First-principles data

Calculations on trigonal Ti₆O(0001) on top of cubic Li₃Sb(111) with r2SCAN+rVV10 (remark: this method failed a lab check: work of separation) yield a work of separation (WoS) of 1.36 J/m2.
Calculations on cubic K₂PtCl₆(100) on top of tetragonal K₂PtCl₄(001) with r2SCAN+rVV10 yield a work of separation (WoS) of 0.598 J/m2, a smallest cross-interface atomic separation of 3.26 angstrom and an interface dipole of 0.703 eV.
With r2SCAN+rVV10, we obtain for tetragonal MgF₂(100) on top of orthorhombic BeAl₂O₄(010), fit 2 a work of separation (WoS) of 1.27 J/m2, a smallest cross-interface atomic separation of 1.72 angstrom and an interface dipole of 0.273 eV.
Calculations on Fd-3m PrPt2(110) on Fm-3m Li3Sb(110), fit 2 with r2SCAN+rVV10 (remark: this method failed a lab check: work of separation) yield a work of separation (WoS) of 1.81 J/m2.